TiNiAs (titanium nickel arsenide) (P6_3/mmc) was studied in HSE12s, where its volume equals 13.4 Å³/atom.
LaYMo2N6 (lanthanum yttrium molybdenum nitride) (Pm) (under uniaxial strain of +2.4% in the [001] direction, other dimensions fixed) was studied in r²SCAN, where its static dielectric constant equals 26.9.
Pt5In intermetallic (P-62m) ((0001) biaxial strain, ε = +0.8%) was studied in PET-OMat-S (machine-learned potential), where its lowest optical phonon at the zone centre (negative if imaginary) equals 63.23 cm⁻¹.
Within optPBE-vdW, Ti6Cd2Cu (Fmmm) is found to have a formation energy of -0.05 eV/atom.